Calculated properties

| Compound | Space group | System | Functional | Remark | Change in rigid work of separation per H atom relative to the pure crystal [eV] |
|---|---|---|---|---|---|
| germanium | No. 227 | cleavage along a (111) plane decorated with H interstitials, Γ_H = 7.16 nm⁻² (1 per primitive 2D cell), cell charge q = 0, cleaved between atomic planes spaced by 2.46 Å | r2SCAN meta-GGA | not checked against measurements; the guests' form in the crystal is probably only metastable | -1.64 |